Simulation summary

PBEsol on r²SCAN+rVV10 geometries predicts that a T-phase (P42/nmc) HfO$_{2}$ (101) film with 6 layers of metal ions and vacuum on both sides (indexed to lattice parameters 3.6, 3.6 and 5.2 Å, clean slab, each 45 Å² surface cell containing 1 O vacancy and 2 In on second-cation-layer Hf sites) (remark: the same calculation in r2SCAN+rVV10 missed its lab check; the doped film is only metastable; the doped film is only metastable with the dopants in the middle) has a segregation energy from the film's middle (negative if favorable) of -0.758 eV per In.